r²SCAN+D3(BJ) gives AlB7N8 (Fmm2) (at 2 GPa) a longest distance from Al to its first shell of neighbours of 1.648 Å and a change in volume of -4.560 %.
DFT (r2SCAN) predicts that monoclinic Al3Cu3Ru4 (C2/m) (biaxial ε_∥ = +1.5%, (001) plane) has a longest distance from Al to its first shell of neighbours of 3.031 Å and a strain normal to the (001) plane of -1.930 %.